| crystal | space group | theory | result |
|---|---|---|---|
| AlTe | P63/mmc | r2SCAN+rVV10 | nearest neighbours (Al–Al) 2.56 Å; nearest neighbours (Al–Te) 2.67 Å |
| Na5InS4 | P21/m | r²SCAN | nearest neighbours (In–S) 2.47 Å; nearest neighbours (Na–S) 2.69 Å |